Computed values

BiSnIn$_{2}$ (space group P4mm) by r²SCAN+rVV10 -> L* value 94, CIELAB a* (+ red, − green) -1, b* (CIELAB color) -1, CIELAB chroma 1
InBa$_{4}$Ge$_{3}$ (space group Pmm2) by DFT (r2SCAN) -> electron occupation of the 5p subshell per barium atom 6.0, occupied Ba 5p band centre relative to E$_{F}$ -14.09 eV, electron occupation of the 5s subshell per indium atom 1.5, occupied In 5s band centre relative to E$_{F}$ -5.16 eV, electron occupation of the 5p subshell per indium atom 2.7, occupied In 5p band centre relative to E$_{F}$ -1.72 eV
body-centered tetragonal Li$_{3}$BN$_{2}$ by DFT (r2SCAN) -> incompressibility 74 GPa
La4Cu2In5 (space group P2/m) by DFT (r2SCAN) -> V/N 27.2 Å³/atom
LiN$_{2}$H$_{8}$B (space group Cc) by r²SCAN+rVV10 -> incompressibility 17 GPa
K$_{2}$Te (space group Fm$\bar{3}$m) by r²SCAN+rVV10 -> theoretical minimum direct band gap with spin-orbit coupling 2.40 eV
CrBa$_{3}$N$_{4}$ (space group Pnma) by hybrid DFT (HSE06) -> theoretical bandgap energy 2.65 eV
Bi4As2S3 (space group P-3m1) by r²SCAN+rVV10 -> band gap pressure coefficient -6.2 meV/GPa, theoretical volumetric deformation potential of the energy gap 0.25 eV, theoretical hydrostatic deformation potential of the lowest direct gap (dE/d ln V) 4.65 eV, bulk modulus B 40.0 GPa
TaLi$_{2}$RbSe$_{4}$ (space group Ama2) by r²SCAN+rVV10 -> electron effective mass m* 2.40 m_0
CrCmPoO6 (space group P-31c) by DFT (r2SCAN) -> spacing between the uppermost valence band and the next one of like spin 0.02 eV
In$_{5}$Ti$_{2}$Zr (space group I4/mmm) by DFT (r2SCAN) -> electron occupation of the 4d subshell per zirconium atom 3.3, occupied Zr 4d band centre relative to E$_{F}$ -1.95 eV, electron occupation of the 3d subshell per titanium atom 3.0, occupied Ti 3d band centre relative to E$_{F}$ -1.26 eV, electron occupation of the 5s subshell per indium atom 1.1, occupied In 5s band centre relative to E$_{F}$ -6.07 eV
Ti5Mn4Au (space group P4/mmm) by DFT (r2SCAN) -> interband part of Im ε(ω) at a photon energy of 3 eV 22, interband part of Im ε(ω) at a photon energy of 5 eV 9.3
Ni$_{4}$MgLa$_{2}$Sb$_{3}$ (space group P$\bar{4}$m2) by DFT (r2SCAN) -> theoretical bandgap energy 0.00 eV
Ga$_{3}$Ni$_{2}$Sr$_{3}$ (space group C2/m) by DFT (r2SCAN) -> DOS at E$_{F}$ 0.47 per eV per atom
PtRuTi$_{2}$ (space group P4/mmm) by DFT (r2SCAN) -> ratio of absorption cross-section to particle volume for a small sphere suspended in water at wavelengths of 400 to 700 nm 9.7 μm²/μm³, ratio of absorption cross-section to particle volume for a small sphere suspended in water at wavelengths of 700 to 1350 nm 5.6 μm²/μm³
Cu$_{3}$Mg$_{2}$Sc$_{3}$ (space group Immm) by DFT (r2SCAN) -> L* value 79, CIELAB a* (+ red, − green) 1, b* (CIELAB color) 14, CIELAB chroma 14